## gaseous MoCl4(thf)2⁻, quartet, anion of: tetrachlorobis(tetrahydrofuran)molybdenum
ωB97X-D3(BJ) results
O-Mo-O bond angle: 180 deg